First-principles data

Substitutional gold adjacent to substitutional sulfur in c-Si (charge +1, spin 1, about C3v symmetry, nucleus: Si with 4 Si at 2.35 to 2.36 Å, 5.93 Å from the atom with the most spin, mean of 6 alike) was studied in r2SCAN on HSE06 geometries (remark: the ground state is unsure), where its spin density integrated over the atom's Voronoi cell equals 0.036 electrons.